DFT results

r²SCAN+rVV10 run on Cr1 Dy1 Se3 (space group Pnma) finished: shear modulus = 40 GPa, Young's modulus = 101 GPa
DFT (r2SCAN) run on Bi1 P3 Sn2 Zn2 (space group C2) finished: electronic permittivity by r2SCAN = 14.05